DFT results

r2SCAN+SOC run on Pt3Te2 (R32) (remark: doubtful: it includes the strain energy of another functional's geometry) finished: energy of formation = -0.20 eV per atom
r2SCAN run on hexagonal Cd2ZnS3(10-10) surface (#186), 10.4 Å thick layer finished: calculated smallest direct gap = 1.957 eV
HSE06 run on tetragonal Nb3Ru4Al(110) surface (#123), 6.5 Å thick layer finished: density of states within about 0.2 eV of the Fermi level = 0.520 states/eV per atom
r2SCAN run on rhombohedral Ba3NiO4 (#167), carbon on the nickel site, site fraction 1/4 (remark: doubtful: the run may have ended in a false, metastable or unconverged electronic or spin state) finished: calculated widest gap near the Fermi level = 0.952 eV, calculated gap between filled and empty levels = 0.000 eV
PBEsol run on tetragonal Sc2ZrIn(100) surface (#119), 4.3 Å thick layer finished: density of states within about 0.2 eV of the Fermi level = 1.647 states/eV per atom
HSE12s run on monoclinic BaVAs2O8 (#12) finished: net moment = 0.08 μB per atom
PBEsol+SOC run on monoclinic Na2PuCl6 (#12) finished: net moment = 0.41 μB per atom
r2SCAN run on LaCu2P2 (I4/mmm), (100) surface, 3.9 Å film finished: mean distance to the nearest neighbour = 2.374 Å, distance between the film's outermost nuclei = 3.828 Å, shortest distance between two atoms = 2.249 Å
r2SCAN+rVV10 run on K2ScRuO6 (Fm-3m), neutral Sc-on-Ru antisite, 40-atom cell finished: density of states within about 0.4 eV of the Fermi level = 0.497 states/eV per atom
r2SCAN run on monoclinic Ca2NiWO6 (#14), sulfur on the oxygen site (site 3 of 3), site fraction 1/24 finished: net spin moment of the cell = 8 μB, largest spin moment on one atom = 1.693 μB
HSE06 run on monoclinic Au7AgIn2Sn2 (#12), aluminum on the tin site, site fraction 1/4 finished: substitution energy = 0.17 eV
HSE06 run on cubic La3ScO (#221) finished: density of states within about 0.4 eV of the Fermi level = 0.755 states/eV per atom
SevenNet-0 (machine-learned potential) run on Mg3Y2Cu (P63/mmc), (10-10) surface, 5.1 Å film finished: surface energy = 0.72 J/m²
MACE-MPA-0 (machine-learned potential) run on tetragonal Mg4IrCu (#97), cadmium on the magnesium site, site fraction 1/32 finished: substitution energy = 0.27 eV
r2SCAN run on Y2Rh3Si (P63/mmc), (10-10) surface, 4.7 Å film finished: density of states within about 0.2 eV of the Fermi level = 0.824 states/eV per atom
PBEsol run on Ba2NiF6, slab cut parallel to the (0001) plane, approximately 9 Å thick, indexed in the ordered unit cell, with Pb on the outermost Ba sites finished: largest spin moment on one atom = 1.657 μB
r2SCAN run on trigonal AuPd2InSn2 (#164) finished: energy of formation = -0.25 eV per atom
r2SCAN run on TaW6, slab cut parallel to the (10-10) plane, t_film ≈ 10 Å, surface ∥ parent {541}_cubic, outermost W → Nb finished: density of states within about 0.2 eV of the Fermi level = 0.688 states/eV per atom
GW (G0W0@PBE) run on rhombohedral SrB2PtO6 (#148) finished: calculated widest gap near the Fermi level = 4.185 eV, calculated gap between filled and empty levels = 4.185 eV
r2SCAN run on Ta3W2Mo2 (P-1) finished: volume = 16.6 Å³ per atom
PBEsol run on In3PSb2 (P-3m1), Ge substituting for P, 1 in 4 finished: density of states within about 0.4 eV of the Fermi level = 0.508 states/eV per atom
WC run on monoclinic Al5N4As (#8), indium on the aluminum site (next to 4 N), site fraction 1/15 (remark: doubtful: it includes the strain energy of another functional's geometry) finished: substitution energy = 3.03 eV
PBEsol run on U3Sb4 (I-43d), Ge substituting for Sb, 6.25% Ge finished: lattice constant a = 8.914 Å, mean distance from the doped site to its 9 nearest neighbours = 3.115 Å, change in volume per atom = -1.329 %
r2SCAN+rVV10 run on rhombohedral La2MnIr3 (#166), neutral manganese vacancy, 24-atom host supercell finished: density of states within about 0.4 eV of the Fermi level = 0.631 states/eV per atom, spin polarisation near the Fermi level = -2.37 %, net spin moment of the cell = 10.16 μB, largest spin moment on one atom = 3.600 μB
HISS run on α′-Ga2S3 (#9), lead on the gallium site (site 2 of 2), site fraction 1/12 finished: calculated widest gap near the Fermi level = 1.524 eV, calculated gap between filled and empty levels = 1.016 eV, net spin moment of the cell = 1 μB, largest spin moment on one atom = 0.273 μB [measured: undoped Ga2S3 (α, monoclinic, Cc): optical gap 3.44 eV]
HSE12 run on IrPdSi (F-43m), neutral Pd vacancy, 48-atom cell finished: density of states within about 0.4 eV of the Fermi level = 0.293 states/eV per atom
HSE06 run on cubic Ba2TiSnO6 (#225), neutral hydrogen interstitial defect, 40-atom host supercell finished: calculated widest gap near the Fermi level = 3.196 eV, calculated gap between filled and empty levels = 1.054 eV, net spin moment of the cell = 1 μB, largest spin moment on one atom = 0.711 μB
BLYP run on cubic Nb3Sn, yttrium on the niobium site, site fraction 1/24 (remark: doubtful: it includes the strain energy of another functional's geometry) finished: substitution energy = 0.40 eV
HSE06 run on orthorhombic Hg2ZnS3(100) surface (#36), 12.1 Å thick layer finished: calculated smallest direct gap = 1.951 eV
HSE06 run on tetragonal RbK2H2F(110) surface (#139), 8.4 Å thick layer finished: surface energy = 0.14 J/m²
r2SCAN-L run on orthorhombic LaBi2Sb2 (#63) (remark: doubtful: it includes the strain energy of another functional's geometry) finished: energy of formation = -0.45 eV per atom
SG4 run on BaYSe2H (P4/mmm) finished: volume = 25.5 Å³ per atom